Simulation summary

crystal & system & functional & remark & quadrupole coupling C_Q of ⁷¹Ga [MHz] & field-gradient asymmetry η \\
\hline
a-InGaZnO4 & Ga atom (with a share of the trapped electrons; neighbours O at 1.89, 1.90 and 1.95 Å; nearest metal Zn at 2.50 Å; 1.47 Å from the defect) at an O vacancy (charge 0; the missing O was bonded to 1 Ga and 2 Zn; nearest metals Ga at 1.5 Å, Zn at 1.5 Å, Zn at 2.2 Å, Ga at 3.2 Å and Ga at 3.6 Å) & HSE06 on r2SCAN geometries & such values missed their lab check; a learned potential made the glass & -20.0 & 0.44 \\